First-principles data

Ca2O6RuY in P21/c by r²SCAN -> valence-band separation E_v1 − E_v2 within the VBM spin channel 0.09 eV
CaIrO6Si in P-31c by r²SCAN -> formation energy -2.1 eV/atom
TiV3O9 in Cc by HSE -> theoretical band gap 1.4 eV
P4Pd7Tb3 in C2/m by r²SCAN -> interband ε_2 averaged over 800–2500 nm 26